RbTe2O6 (R-3m), temperature: 300
functional: Boltzmann equation in the hybrid HSE06
average lattice thermal conductivity at 300 K from the Boltzmann transport equation (HSE06): 1.53 W/mK
LTC in the most thermally resistive direction at 300 K from the phonon Boltzmann equation at the HSE06 level: 1.48 W/mK
κph anisotropy ratio (max/min, 300 K, HSE06-BTE): 1.05
mean ratio of phonon linewidth to phonon frequency at 300 K from the Boltzmann equation with HSE06 force constants: 5.94 %
ratio of coherences' conductivity κC to total lattice thermal conductivity at 300 K (Boltzmann equation, HSE06): 32.41 %